Calculated properties

Formula; Space group; Theory; Result
NbRh₆Sc; P6̄m2, hexagonal; r2SCAN meta-GGA; "interband part of Im ε(ω) at a photon energy of 3 eV 27; interband part of Im ε(ω) at a photon energy of 5 eV 10"
TiAu2Zn2; Cmcm; r2SCAN meta-GGA; "interband part of Im ε(ω) at a photon energy of 0.5 eV 60; interband part of Im ε(ω) at a photon energy of 0.75 eV 47; interband part of Im ε(ω) at a photon energy of 1 eV 39; interband part of Im ε(ω) at a photon energy of 1.25 eV 30; interband part of Im ε(ω) at a photon energy of 1.5 eV 25; interband part of Im ε(ω) at a photon energy of 2 eV 18"
BiInS₂; P2, monoclinic; r2SCAN+rVV10; "interband part of Im ε(ω) at a photon energy of 3 eV 9.5; interband part of Im ε(ω) at a photon energy of 5 eV 7.6"
Nb6PdAu; Cmmm; r2SCAN meta-GGA; "interband part of Im ε(ω) at a photon energy of 3 eV 16; interband part of Im ε(ω) at a photon energy of 5 eV 10"
Sn₃Zr₅; P6₃/mcm, hexagonal; r2SCAN meta-GGA; "interband part of Im ε(ω) at a photon energy of 0.5 eV 43; interband part of Im ε(ω) at a photon energy of 0.75 eV 33; interband part of Im ε(ω) at a photon energy of 1 eV 22; interband part of Im ε(ω) at a photon energy of 1.25 eV 23; interband part of Im ε(ω) at a photon energy of 1.5 eV 24; interband part of Im ε(ω) at a photon energy of 2 eV 21"
BaMg4In2; R-3m; r2SCAN meta-GGA; "interband part of Im ε(ω) at a photon energy of 3 eV 15; interband part of Im ε(ω) at a photon energy of 5 eV 1.9"
Al₂MnW; P4mm, tetragonal; r2SCAN meta-GGA; "interband part of Im ε(ω) at a photon energy of 3 eV 29; interband part of Im ε(ω) at a photon energy of 5 eV 13"
Fe₂W Laves phase; -; r2SCAN meta-GGA; "interband part of Im ε(ω) at a photon energy of 0.5 eV 75; interband part of Im ε(ω) at a photon energy of 0.75 eV 62; interband part of Im ε(ω) at a photon energy of 1 eV 47; interband part of Im ε(ω) at a photon energy of 1.25 eV 37; interband part of Im ε(ω) at a photon energy of 1.5 eV 35; interband part of Im ε(ω) at a photon energy of 2 eV 33"
Y3Ag2Si4; C2/m; r2SCAN meta-GGA; "interband part of Im ε(ω) at a photon energy of 3 eV 12; interband part of Im ε(ω) at a photon energy of 5 eV 9.3"
ZrAgInSn; Pmmm; r2SCAN meta-GGA; "interband part of Im ε(ω) at a photon energy of 3 eV 14; interband part of Im ε(ω) at a photon energy of 5 eV 12"
Ca₂Cu₃NiSb₄; P4̄m2, tetragonal; r2SCAN meta-GGA; "interband part of Im ε(ω) at a photon energy of 0.5 eV 86; interband part of Im ε(ω) at a photon energy of 0.75 eV 45; interband part of Im ε(ω) at a photon energy of 1 eV 19; interband part of Im ε(ω) at a photon energy of 1.25 eV 8.1; interband part of Im ε(ω) at a photon energy of 1.5 eV 6.0; interband part of Im ε(ω) at a photon energy of 2 eV 9.2"
Ca2Ir3PtGa4; P-4m2; r2SCAN meta-GGA; "interband part of Im ε(ω) at a photon energy of 0.5 eV 44; interband part of Im ε(ω) at a photon energy of 0.75 eV 49; interband part of Im ε(ω) at a photon energy of 1 eV 41; interband part of Im ε(ω) at a photon energy of 1.25 eV 28; interband part of Im ε(ω) at a photon energy of 1.5 eV 26; interband part of Im ε(ω) at a photon energy of 2 eV 22"
AgAlScY; F4̄3m, cubic; r2SCAN meta-GGA; "interband part of Im ε(ω) at a photon energy of 0.5 eV 72; interband part of Im ε(ω) at a photon energy of 0.75 eV 25; interband part of Im ε(ω) at a photon energy of 1 eV 17; interband part of Im ε(ω) at a photon energy of 1.25 eV 21; interband part of Im ε(ω) at a photon energy of 1.5 eV 22; interband part of Im ε(ω) at a photon energy of 2 eV 14"
CoFeO₆Sr₂; Cmmm, orthorhombic; r2SCAN+U; "interband part of Im ε(ω) at a photon energy of 0.5 eV 13; interband part of Im ε(ω) at a photon energy of 0.75 eV 7.1; interband part of Im ε(ω) at a photon energy of 1 eV 8.6; interband part of Im ε(ω) at a photon energy of 1.25 eV 11; interband part of Im ε(ω) at a photon energy of 1.5 eV 8.4; interband part of Im ε(ω) at a photon energy of 2 eV 8.6"
ScNiPdGa; F-43m; r2SCAN meta-GGA; "interband part of Im ε(ω) at a photon energy of 3 eV 10; interband part of Im ε(ω) at a photon energy of 5 eV 9.1"
antiperovskite AlCLu₃; -; r2SCAN meta-GGA; "interband part of Im ε(ω) at a photon energy of 0.5 eV 26; interband part of Im ε(ω) at a photon energy of 0.75 eV 21; interband part of Im ε(ω) at a photon energy of 1 eV 17; interband part of Im ε(ω) at a photon energy of 1.25 eV 16; interband part of Im ε(ω) at a photon energy of 1.5 eV 14; interband part of Im ε(ω) at a photon energy of 2 eV 13"
Ga₂Ge₃La₃; I4cm, tetragonal; r2SCAN meta-GGA; "interband part of Im ε(ω) at a photon energy of 3 eV 16; interband part of Im ε(ω) at a photon energy of 5 eV 8.6"
MgSnY₂; P4/mmm, tetragonal; r2SCAN meta-GGA; "interband part of Im ε(ω) at a photon energy of 0.5 eV 21; interband part of Im ε(ω) at a photon energy of 0.75 eV 22; interband part of Im ε(ω) at a photon energy of 1 eV 23; interband part of Im ε(ω) at a photon energy of 1.25 eV 20; interband part of Im ε(ω) at a photon energy of 1.5 eV 18; interband part of Im ε(ω) at a photon energy of 2 eV 16"
Mo₄TiV₃; P4/mmm, tetragonal; r2SCAN meta-GGA; "interband part of Im ε(ω) at a photon energy of 3 eV 22; interband part of Im ε(ω) at a photon energy of 5 eV 15"
Mg3Rh2Ag; P4/mmm; r2SCAN meta-GGA; "interband part of Im ε(ω) at a photon energy of 3 eV 8.1; interband part of Im ε(ω) at a photon energy of 5 eV 3.7"
Pt₃Si₄Zr₂; Cmce, orthorhombic; r2SCAN meta-GGA; "interband part of Im ε(ω) at a photon energy of 0.5 eV 42; interband part of Im ε(ω) at a photon energy of 0.75 eV 32; interband part of Im ε(ω) at a photon energy of 1 eV 28; interband part of Im ε(ω) at a photon energy of 1.25 eV 26; interband part of Im ε(ω) at a photon energy of 1.5 eV 24; interband part of Im ε(ω) at a photon energy of 2 eV 22"
AsPt₂Sc₅; I4/mcm, tetragonal; r2SCAN meta-GGA; "interband part of Im ε(ω) at a photon energy of 3 eV 9.6; interband part of Im ε(ω) at a photon energy of 5 eV 8.8"
D03-ordered CoFe₃; -; r2SCAN meta-GGA; "interband part of Im ε(ω) at a photon energy of 0.5 eV 27; interband part of Im ε(ω) at a photon energy of 0.75 eV 23; interband part of Im ε(ω) at a photon energy of 1 eV 22; interband part of Im ε(ω) at a photon energy of 1.25 eV 23; interband part of Im ε(ω) at a photon energy of 1.5 eV 24; interband part of Im ε(ω) at a photon energy of 2 eV 21"
MoTa₃W; C2/m, monoclinic; r2SCAN meta-GGA; "interband part of Im ε(ω) at a photon energy of 3 eV 19; interband part of Im ε(ω) at a photon energy of 5 eV 18"